AM05 predicts that the neutral C vacancy (next to 6 Ta) in cubic zirconium tantalum carbide ZrTa3C4 [#221] (32-atom cell) has an electronic density of states near the Fermi level (within about 0.4 eV) of 0.295 states/eV per atom.
DFT-PBEsol predicts that osbornite (NTi) has an electronic density of states near the Fermi level (within about 0.4 eV) of 0.394 states/eV per atom.
SCAN gives an Au dopant on a Rh site in cubic Li-Rh-Ga compound Li2RhGa [#216] (1 in 8) an electronic density of states near the Fermi level (within about 0.4 eV) of 0.330 states/eV per atom.
DFT-PBEsol gives a Ga dopant on a Sn site in rhombohedral silver tin selenide AgSnSe2 [#166] (1 in 7) an electronic density of states near the Fermi level (within about 0.4 eV) of 0.282 states/eV per atom.
LAK predicts that W substituting for Ta (next to 3 Ag, 3 Cu and 6 Ta) in Ta2AgCu3 [P3m1] (25% W) has an electronic density of states near the Fermi level (within about 0.4 eV) of 0.521 states/eV per atom.
DFT-PBE predicts that Ca2CrReO6 [Fm-3m] (remark: doubtful) has an electronic density of states near the Fermi level (within about 0.4 eV) of 0.226 states/eV per atom, a spin polarization near EF of -79.36 % and a max. atomic spin moment ms of 1.951 μB.
GFN1-xTB (tight binding) predicts that a P dopant on a Si site (site 2 of 4) in tetragonal CSi7 [#115] (1 in 28) has an electronic density of states near the Fermi level (within about 0.4 eV) of 0.131 states/eV per atom.
DFT-PBEsol gives an Au dopant on a Ru site in tetragonal Ru-Fe-Pt compound RuFe2Pt [#123] (1 in 8) an electronic density of states near the Fermi level (within about 0.4 eV) of 1.011 states/eV per atom, a net spin magnetization integrated over the cell of 0.001 μB and a max. atomic spin moment ms of 2.596 μB.
revPBE+D3(BJ) gives tetragonal Ca2Cd6GeSi [#99] an electronic density of states near the Fermi level (within about 0.4 eV) of 0.385 states/eV per atom.
DFT-PBEsol gives a neutral Co antisite on the Ta site in cubic Ta-Nb-Co compound TaNbCo4 [#216] (24-atom cell) an electronic density of states near the Fermi level (within about 0.4 eV) of 1.438 states/eV per atom, a spin polarization near EF of -12.48 % and a max. atomic spin moment ms of 0.976 μB.
DFT-PBEsol predicts that B2 TiOs [Pm-3m] has an electronic density of states near the Fermi level (within about 0.4 eV) of 0.206 states/eV per atom.
DFT-PBE predicts that the neutral Ga vacancy in cubic As3Ga4N [#215] (32-atom cell) (remark: doubtful) has an electronic density of states near the Fermi level (within about 0.4 eV) of 0.337 states/eV per atom.
DFT-PBE predicts that a Hf dopant on a Ti site in trigonal CNTi2 [#164] (5.56% Hf) has an electronic density of states near the Fermi level (within about 0.4 eV) of 0.404 states/eV per atom.
DFT-PBEsol gives WN [P-3m1] an electronic density of states near the Fermi level (within about 0.4 eV) of 0.414 states/eV per atom.
LDA (VWN) gives the neutral Zr vacancy in rock-salt CZr [#225] (32-atom cell) an electronic density of states near the Fermi level (within about 0.4 eV) of 0.270 states/eV per atom.
DFT-r2SCAN gives the neutral Zn vacancy in beta-As2BaZn2 [#139] (25-atom cell) an electronic density of states near the Fermi level (within about 0.4 eV) of 0.280 states/eV per atom.
DFT-PBE gives the neutral Nb vacancy in cubic tantalum niobium carbide TaNb3C4 [#221] (32-atom cell) (remark: doubtful: the k-mesh, or the interpolation on it, may be too coarse) an electronic density of states near the Fermi level (within about 0.4 eV) of 0.334 states/eV per atom.
DFT-PBE gives NbVN2 [P-6] an electronic density of states near the Fermi level (within about 0.4 eV) of 0.255 states/eV per atom.
DFT-PBEsol gives tetragonal manganese cobalt copper antimonide Mn2CoCuSb2 [#115] an electronic density of states near the Fermi level (within about 0.4 eV) of 0.350 states/eV per atom, a spin polarization near EF of 55.25 % and a max. atomic spin moment ms of 3.587 μB.
optB88-vdW predicts that an O dopant on a N site (site 1 of 2) in monoclinic hafnium zirconium nitride HfZr2N3 [#12] (5.56% O) has an electronic density of states near the Fermi level (within about 0.4 eV) of 0.330 states/eV per atom.
DFT-PBE predicts that a Ge dopant on a Si site (site 1 of 2) in monoclinic platinum palladium silicide PtPdSi2 [#11] (under -3% of biaxial strain in the (010) plane (on the ordered crystal's own axes), 1 in 16) has an electronic density of states near the Fermi level (within about 0.4 eV) of 0.231 states/eV per atom.
DFT-PBE predicts that monoclinic vanadium tungsten oxide VWO4 [#7] has an electronic density of states near the Fermi level (within about 0.4 eV) of 0.363 states/eV per atom, a spin polarization near EF of -1.43 % and a max. atomic spin moment ms of 1.621 μB.
DFT (LDA) gives Ba substituting for Sr in SrAg2AlSb [I4mm] (1 in 5) an electronic density of states near the Fermi level (within about 0.4 eV) of 0.297 states/eV per atom.
RPBE gives orthorhombic tantalum titanium silicide TaTi3Si4 [#47] an electronic density of states near the Fermi level (within about 0.4 eV) of 0.578 states/eV per atom.
DFT-r2SCAN predicts that a neutral B interstitial defect in rhombohedral zirconium titanium nitride ZrTi4N5 [#166] (40-atom cell) has an electronic density of states near the Fermi level (within about 0.4 eV) of 0.375 states/eV per atom.
rev-vdW-DF2 gives a neutral Cu vacancy in ScCu2N2I [P-6m2] (24-atom cell) an electronic density of states near the Fermi level (within about 0.4 eV) of 0.712 states/eV per atom.
rev-vdW-DF2 gives orthorhombic Mn-Fe-Pd-Ni compound MnFe2Pd4Ni5 [#25] an electronic density of states near the Fermi level (within about 0.4 eV) of 0.882 states/eV per atom, a spin polarization near EF of -42.32 % and a max. atomic spin moment ms of 3.461 μB.
DFT-PBE gives an Ag dopant on a Mg site (site 7 of 7) in orthorhombic Mg-Zn-Ga compound Mg14ZnGa [#38] (1 in 28) an electronic density of states near the Fermi level (within about 0.4 eV) of 0.389 states/eV per atom.
DFT (LDA) gives tetragonal calcium beryllium germanide CaBe2Ge2 [#129] an electronic density of states near the Fermi level (within about 0.4 eV) of 0.135 states/eV per atom.
DFT-PBE gives monoclinic Be-Ti compound Be12Ti [#12] an electronic density of states near the Fermi level (within about 0.4 eV) of 0.213 states/eV per atom.
DFT-PBEsol predicts that the (11-20) surface plane of alpha-NiS (3.4 Å film) has an electronic density of states near the Fermi level (within about 0.4 eV) of 1.040 states/eV per atom.
revTPSS predicts that Ti substituting for Hf in HfRh3 [Pm-3m] (1 in 8) has an electronic density of states near the Fermi level (within about 0.4 eV) of 0.834 states/eV per atom.